Calculated properties

Compound	Symmetry	System	Method	Remark	Result
alpha-gallium(III) nitride	-	F–Ca defect pair (F<sub>i</sub>–Ca<sub>Ga</sub>), charge -1, spin 1/2, about C1 symmetry, nucleus: N with 4 Ga at 1.94 to 1.96 Å, 2.72 Å from the atom with the most spin	r2SCAN on HSE06 geometries	the sign means little, as η is near 1	¹⁴N nuclear quadrupole coupling constant -0.23 MHz
wurtzite aluminum nitride	P6<sub>3</sub>mc	Ge–Ge defect pair (Ge<sub>Al</sub>–Ge<sub>Al</sub>), charge -1, spin 1/2, about Cs symmetry, nucleus: N with 3 Al at 1.81 to 1.93 Å and 1 Ge at 1.88 Å, 1.88 Å from the atom with the most spin	r2SCAN on HSE06 geometries	this charge is never the stable one	¹⁴N nuclear quadrupole coupling constant -2.17 MHz; atomic spin population (Voronoi partitioning) 0.120 electrons
cubic boron nitride	-	H–Mg defect pair (H<sub>i</sub>–Mg<sub>B</sub>), charge +1, spin 1/2, about Cs symmetry, nucleus: N with 4 B at 1.55 to 1.57 Å, 2.36 Å from the atom with the most spin	r2SCAN on HSE06 geometries	probably depends on the cell's size	¹⁴N nuclear quadrupole coupling constant 0.39 MHz; atomic spin population (Voronoi partitioning) 0.047 electrons